DFT results

clean (100)-oriented MgO surface, surface Mg atom (bonded to 5 O; 2.2 Å below the adsorbate-free surface's top heavy atom) beside intact adsorbed TiCl4, at a coverage of 0.71/nm² | r2SCAN on r2SCAN+rVV10 geometries (remark: a bond of the surface opens) | Bader charge of Mg (ground state): 1.66 e | Bader charge of Mg (with the core hole, counting its charge): 2.26 e